First-principles data

When TbNi4B (P6/mmm) is calculated with DFT (r2SCAN), the energy of the highest-frequency phonon mode is 79 meV.

We ran hybrid DFT (HSE06) on orthorhombic BaMg2S3 (Immm) and found that its high-frequency relative permittivity is 4.57, its refractive index is 2.14, its n_max − n_min is 0.062, its normal-incidence reflectance below the band gap is 0.131 and its αe is 18.0 Å³ per formula unit.

We ran r2SCAN and HSE06 on orthorhombic TbCu(SO4)(OH)3 (Pnma) and found that its ωLO,max is 3737 1/cm.

When cubic copper vanadium selenide (Cu3VSe4) (P-43m) is calculated with DFT (r2SCAN), the phonon free energy Fph(50 K) is 32 meV atom⁻¹, the phonon free energy Fph(100 K) is 28 meV atom⁻¹, the phonon free energy Fph(200 K) is 8 meV atom⁻¹, the phonon free energy Fph(298 K) is -22 meV atom⁻¹, the phonon free energy Fph(600 K) is -157 meV atom⁻¹ and the phonon free energy Fph(1000 K) is -395 meV atom⁻¹.

When monoclinic AgCuGa2Te2Se2 (C2) (at 300 K) is calculated with r2SCAN+rVV10, the frequency at 50% cumulative lattice thermal conductivity is 26 1/cm and the frequency at 90% cumulative lattice thermal conductivity is 79 1/cm.

When rhombohedral CuSiAsS (R3m) (at 600 K) is calculated with DFT (r2SCAN), the frequency at 50% cumulative lattice thermal conductivity is 47 1/cm and the frequency at 90% cumulative lattice thermal conductivity is 135 1/cm.

When holes in SrTe2F10 (C2/c) is calculated with HSE06 with spin–orbit coupling, the Seebeck coefficient at 600 K and a carrier concentration of 1e+18 cm⁻³ is 787 uV/K, the Seebeck coefficient at 600 K and a carrier concentration of 1e+19 cm⁻³ is 589 uV/K, the Seebeck coefficient at 600 K and a carrier concentration of 1e+20 cm⁻³ is 391 uV/K and the Seebeck coefficient at 600 K and a carrier concentration of 1e+21 cm⁻³ is 197 uV/K.

We ran r2SCAN+rVV10 on tetragonal AgZn2InTe4 (I-42m) and found that its rms atomic displacement of silver per Cartesian direction at 298 K is 0.158 Å, its rms atomic displacement of zinc per Cartesian direction at 298 K is 0.135 Å, its rms atomic displacement of indium per Cartesian direction at 298 K is 0.124 Å and its rms atomic displacement of tellurium per Cartesian direction at 298 K is 0.118 Å.

We ran DFT (r2SCAN) on Ti3Co20B6 (Fm-3m) and found that its rms atomic displacement of titanium per Cartesian direction at 298 K is 0.067 Å, its rms atomic displacement of cobalt per Cartesian direction at 298 K is 0.060 Å and its rms atomic displacement of boron per Cartesian direction at 298 K is 0.072 Å.

We ran r2SCAN+rVV10 on tetragonal zinc tin diarsenide (ZnSnAs2) (P-4m2) (at 600 K) and found that its cutoff frequency for 50% of the phonon heat transport in 100 nm grains is 57 1/cm and its cutoff frequency for 90% of the phonon heat transport in 100 nm grains is 119 1/cm.

As measured, MoO3 (Pnma) has a highest zone-centre phonon of 996 cm⁻¹ (298 K, b_u Mo-O stretch, infrared). When MoO3 (Pnma) is calculated with DFT (r2SCAN) (remark: has imaginary modes; without LO-TO splitting), the highest Γ-point phonon frequency is 1034 1/cm.

When monoclinic strontium metavanadate (SrV2O6) (C2/c) is calculated with DFT (r2SCAN) (remark: without LO-TO splitting), the highest Γ-point phonon frequency is 986 1/cm.

When Mg3Ni3MnO8 (R-3m) is calculated with r2SCAN+U, the rms atomic displacement of magnesium per Cartesian direction at 298 K is 0.067 Å, the rms atomic displacement of nickel per Cartesian direction at 298 K is 0.061 Å, the rms atomic displacement of manganese per Cartesian direction at 298 K is 0.051 Å and the rms atomic displacement of oxygen per Cartesian direction at 298 K is 0.065 Å.

We ran HSE06 with spin–orbit coupling on orthorhombic K2AuBi (Cmcm) and found that its thermoelectric power of the undoped crystal at 900 K with density-of-states scattering is -678 uV/K.

When conduction-band electrons in monoclinic Ba2Pt3O8 (C2/m) is calculated with r2SCAN with spin–orbit coupling (remark: The undoped crystal's own electrons and holes change the coefficient by 10 μV/K or more up to 10¹⁸ per cm³ at 900 K, and the second set's often at heavier doping and lower temperature too. Those values hang on the gap, and on giving electrons and holes the same relaxation time. r2SCAN usually makes a gap too narrow. HSE06 gives these bands a gap of 2.56 eV), the peak relaxation-time-normalized power factor at 300 K is 9.5 ×10¹⁰ W/(m K² s), the peak relaxation-time-normalized power factor at 600 K is 12 ×10¹⁰ W/(m K² s) and the peak relaxation-time-normalized power factor at 900 K is 13 ×10¹⁰ W/(m K² s).

We ran r2SCAN+rVV10 on monoclinic barium orthothiosilicate (Ba2SiS4) (P21/m) (at 300 K) and found that its a-axis lattice thermal conductivity of a single 100 nm grain is 0.84 W m⁻¹ K⁻¹, its lattice thermal conductivity along the b axis within a single 100 nm grain is 1.1 W m⁻¹ K⁻¹ and its c-axis κph within one 100 nm crystallite is 1.1 W m⁻¹ K⁻¹.